## Ta2Hf2GeSi (space group P4mm)
WC results
density of states within about 0.2 eV of the Fermi energy: 0.635 states/eV per atom

## MgAgZn2Se4 (space group I-42m)
MS0 results
remark: doubtful: the average over energy may be far from the value at the Fermi level itself, and can even change the other way
density of states within about 0.2 eV of the Fermi energy: 0.588 states/eV per atom

## tetragonal Au1 Ge2 In1 La1 (space group I-4m2), keeping the LaAuAgGe2 lattice
r2SCAN results
density of states within about 0.2 eV of the Fermi energy: 0.441 states/eV per atom
intraband plasma frequency ω_p (isotropic average): 5.457 eV
ab-plane unscreened plasma frequency: 4.284 eV
Drude ħω_p (c-axis component): 7.255 eV
⟨ρλ⟩ (orientational average): 13.03 10⁻¹⁶ Ω m²
ab-plane ρ × λ: 21.91 10⁻¹⁶ Ω m²

## monoclinic Ir1 Sc5 (space group C2/m)
PBEsol results
density of states within about 0.2 eV of the Fermi energy: 1.267 states/eV per atom
Hill-averaged shear modulus G_H: 37.97 GPa
Young's modulus (Voigt–Reuss–Hill average): 96.24 GPa
polycrystalline Poisson's ratio ν (Hill average): 0.267
longitudinal sound velocity v_l (polycrystalline): 4.694 km/s
transverse wave speed c_T in a polycrystalline solid: 2.645 km/s

## Nb3TiC2N2 (space group Pmm2)
HSE12+SOC results
density of states within about 0.2 eV of the Fermi energy: 0.290 states/eV per atom

## orthorhombic Al1 Ta2 Zn1 (space group Amm2)
LDA (VWN) results
density of states within about 0.2 eV of the Fermi energy: 0.480 states/eV per atom
mean Fermi speed: 3.808 10⁵ m/s

## orthorhombic Al2 Co1 Y1 (space group Cmcm)
SG4 results
density of states within about 0.2 eV of the Fermi energy: 0.741 states/eV per atom

## tetragonal In2 Ni3 W1 (space group P4/mmm)
LDA results
density of states within about 0.2 eV of the Fermi energy: 0.695 states/eV per atom

## cubic Au1 N1 Nb3 (space group Pm-3m)
LDA results
density of states within about 0.2 eV of the Fermi energy: 0.841 states/eV per atom

## trigonal Ag5 O3 Zr1 (space group P31m)
AM05 results
density of states within about 0.2 eV of the Fermi energy: 0.151 states/eV per atom
c11: 109.8 GPa
c12: 71.19 GPa
c13: 67.21 GPa
c33: 156.0 GPa
c44: 10.17 GPa

## hexagonal Ge1 Sn1 (space group P-6m2)
LDA results
density of states within about 0.2 eV of the Fermi energy: 0.061 states/eV per atom

## InBiOTe (space group Cmme), at 1.5 GPa
LDA results
density of states within about 0.2 eV of the Fermi energy: 0.444 states/eV per atom

## Ta2Mo3C2N3 (space group P3m1)
HSE06 results
density of states within about 0.2 eV of the Fermi energy: 0.161 states/eV per atom

## Cu3Au-type MnNi3
LDA results
density of states within about 0.2 eV of the Fermi energy: 1.317 states/eV per atom
mean Fermi speed: 2.090 10⁵ m/s
near-E_F spin polarization: 28.26 %
largest local spin magnetic moment μ_spin: 2.696 μ_B
measured: ordered moment 3.18 μB (Cu3Au type, ordered, for Mn, 298 K, neutron diffraction)

## monoclinic Re1 S4 Zr1 (space group Cm)
HSE06+D3(BJ) results
density of states within about 0.2 eV of the Fermi energy: 0.174 states/eV per atom
Hill-averaged shear modulus G_H: 39.24 GPa
Young's modulus (Voigt–Reuss–Hill average): 97.28 GPa
polycrystalline Poisson's ratio ν (Hill average): 0.240

## rhombohedral La1 Ni1 Si2 (space group R3m)
WC results
density of states within about 0.2 eV of the Fermi energy: 0.570 states/eV per atom
mean Fermi speed: 3.510 10⁵ m/s